When the gas-phase silylation SiBr4 + Si2Cl6 → SiBr3SiCl3 + SiBrCl3 is calculated with ωB97M-V//ωB97X-D3(BJ), the Eckart tunnelling correction κ for the highest-energy TS at 100 °C is 1, the Eckart tunnelling correction κ for the highest-energy TS at 200 °C is 1, the Eckart tunnelling correction κ for the highest-energy TS at 300 °C is 1 and the Eckart tunnelling correction κ for the highest-energy TS at 400 °C is 1. When an O atom (bonded to 1 In and 2 Ga; 3.19 Å from the defect) at interstitial H (charge -1; as H on metal; nearest metals Ga at 1.5 Å, In at 2.5 Å, Ga at 2.8 Å, Ga at 2.9 Å and Ga at 3.2 Å) in amorphous indium-gallium oxide (1:5 In:Ga) is calculated with DFT (r2SCAN) (remark: not checked against measurements; a learned potential made the glass; usually not the lowest form at this charge; without the cell's charged background, about 0.2 eV higher per unit of positive charge; with the core hole its sign may differ), the initial-state chemical shift of the O 1s binding energy from its mean in the defect-free film is -0.17 eV and the defect-induced initial-state shift in the O 1s binding energy of the same atom is 0.06 eV. When CH3CH2NHCH3/CoSi2(110) with mixed Co/Si termination is calculated with optB88-vdW//rev-vdW-DF2 (remark: the same calculation in rev-vdW-DF2 missed its lab check on binding energies), the harmonic free energy of adsorption at 10 Pa and 200 °C is 0.04 eV, the harmonic free energy of adsorption at 10 Pa and 300 °C is 0.30 eV and the harmonic free energy of adsorption at 10 Pa and 400 °C is 0.56 eV. When the reaction AlCpI* → AlI* + (Cp)* on Al-terminated NiAl(100) is calculated with r²SCAN+rVV10//rev-vdW-DF2 (remark: the same calculation in rev-vdW-DF2 missed its lab check; an adsorbate's ring lies on the surface, and has nearly left its metal; the barrier may be far too high, as the path may not begin at the reactant's lowest pose; further bonds break past the saddle), the activation energy from the adsorbed reactant is 0.65 eV. We ran DD-PBE0 on diffusion of the Ge interstitial or interstitialcy along the Σ5 (001) twist grain boundary in diamond-cubic Si (charge 0) (remark: not checked against measurements) and found that its defect segregation energy E_seg, referenced to the same defect in bulk silicon (negative if bound) is -1.60 eV. We ran HSE06-D3//r²SCAN+rVV10 on RuO4 adsorbed on hydroxylated bixbyite In2O3(111), with 3.4 bridging OH per nm² (coverage 0.56 per nm², intact) (remark: not checked against measurements) and found that its energy of adsorption, negative when adsorption is favorable is -0.94 eV. We ran rev-vdW-DF2 on atomic B on the Al-terminated γ-TiAl(110) surface (indices of the four-atom cell, 1.5 B atoms/nm², most stable site) and found that its maximum displacement of the host atoms is 0.11 angstrom and its energy cost of distorting the host lattice is 0.07 eV. When an O atom (bonded to 2 In and 1 Ga; 2.71 Å from the defect) at an O vacancy holding one H (charge -1; as H on metal; the missing O was bonded to 3 In and 1 Zn; nearest metals In at 1.6 Å, In at 2.0 Å, Zn at 2.1 Å, In at 2.7 Å and In at 3.4 Å) in amorphous In-Ga-Zn oxide (In:Ga:Zn = 5:1:3) is calculated with HSE06 on r²SCAN geometries (remark: such values missed their lab check; a learned potential made the glass; it may ionize in a larger cell; metals trap two of the electrons, and in HSE06 such forms are almost never as stable as charge +1), the ¹⁷O QCC (C_Q) is 5.53 MHz. When adsorbed Si* on the (111) facet of Cu (Fm-3m) (hcp-hollow Si, 3-fold coordinated by terrace Cu in the middle of a terrace 12.4 Å across, non-reconstructed (557) slab with close-packed A-type edges (square microfacets), 7.6 Å of step per Si atom) is calculated with DFT (PBEsol) (remark: converged only to about 0.04 eV), the change in work function (Φ − Φ_clean) is 0.02 eV. We ran HSE06 on r²SCAN geometries on an O atom (bonded to 4 Zn at 1.96 to 2.03 Å) in a-In–Ga–Zn–O with cation ratio In:Ga:Zn = 2:1:3 (quenched structure 4, no defects) (remark: such values missed their lab check; a learned potential made the glass) and found that its ¹⁷O QCC (C_Q) is 3.55 MHz. We ran B3LYP-D4/C-PCM on the first transition state in the aqueous cleavage of the In-O bond of In(OH)2(H2O)-OZn(OH)(H2O)2 (a cluster model of an oxide of In, Ga, Zn or Sn, such as IGZO or ITO) by oxalic acid (3 further explicit waters, etchant at 1 mol/L, a path on which the metal first binds the new group; at this point: In-O forms) and found that its abs(ν_imag) is 70 cm^-1 and its In···O distance for the bond being formed is 2.621 angstrom. We ran DFT (r2SCAN) on a-In-Al-Zn-O (In:Al:Zn = 3:1:2) containing an H_i defect (S6 (154-atom structural model)) (remark: a learned potential made the glass; not checked against measurements) and found that its mean relative energy of all O-site configurations vs. the lowest-energy structure found, charge +1 is 0.60 eV and its σ(E) across all O sites at charge +1 is 0.36 eV. When Si-Si bond cleavage in Si(SiH3)(OH)2-SiH3 (a cluster model of silicon) by HF in aqueous solution (explicit solvation by 2 further H2O, 1 mol dm⁻³ etchant, by an associative mechanism) is calculated with PBE0-D3(BJ)/SMD//B3LYP-D4 (remark: this method missed its lab check), the Gibbs free energy of the reactant complex relative to the separated reactants at 25 °C is 14.3 kJ/mol, the ΔG‡(TS1) relative to separated reactants (Si–F formation + 2 H transfers, 25 °C) is 59.4 kJ/mol, the ΔG of the adduct intermediate with respect to the separate reactants at 25 °C is 55.2 kJ/mol, the second transition-state free energy at 25 °C for silicon–silicon bond cleavage with 2 hydrogen transfers, referenced to infinitely separated reactants is 82.4 kJ/mol and the relative Gibbs energy of the post-reaction complex (25 °C, separated reactants as zero) is -95.6 kJ/mol. When a single Ni atom adsorbed on Mo(100) is calculated with RPBE (remark: the same calculation in r2SCAN+rVV10 missed its lab check on metal adatoms), the adatom adsorption energy, E_ads = E(slab+atom) − E(slab) − E(atom) is -4.363 eV. When a Ti atom (bonded to 1 O at 1.98 Å and 5 N at 2.03 to 2.18 Å; 2.9 Å from the defect's centre; in the electrode's outer plane) at N on O's site (0.7 Å outside the electrode's outer plane) in a stack of stack of ZrO2 (monoclinic, (010) orientation) between TiN(001) electrodes with its oxygen content raised by 5.5 atoms/nm² is calculated with PBEsol ΔSCF on r²SCAN geometries (remark: atoms' shifts narrowly missed their lab check; one small model of the interface; includes a wider rearrangement of the stack; atoms move off their sites), the Ti 2p3/2 BE (vs. E_F, calibrated to one measured line) is 456.14 eV, the Ti 2p core-electron binding energy (CEBE) minus its mean inside the electrode without the defect is 0.65 eV, the Ti 2p binding energy shift due to initial-state effects, relative to the line averaged over the electrode interior before the defect is introduced is 0.51 eV and the final-state shift ΔE_final(Ti 2p) from the defect-free electrode-interior average is 0.14 eV. We ran optB88-vdW//rev-vdW-DF2 on Ni(CH2CHCH2)Cp adsorbed on Ni-terminated δ-Ni2Si(100) (axes b < a < c) precovered with 5.7 CH3 per nm² (simulation cell of 1.05 nm² in the surface plane) (remark: the same calculation in rev-vdW-DF2 missed its lab check on clean surfaces; it binds differently on the clean surface) and found that its ΔΔE_ads vs. clean surface (positive = weaker binding) is 2.23 eV.